First-principles data

With PBEsol + spin-orbit coupling, we obtain for the Mg-Pd-Sn compound MgPdSn (F-43m) a phonon-limited resistivity at 300 K of 6.6 μΩ cm. Calculations on ScNbCo2Sb2 (Pmn21) with DFT-r2SCAN yield an electron Frohlich coupling of 0.466, an electron polaron binding of 17 meV, an electron polaron mass of 1.6 m_e, a hole Frohlich coupling of 0.470, a hole polaron binding of 17 meV and a hole polaron mass of 1.3 m_e.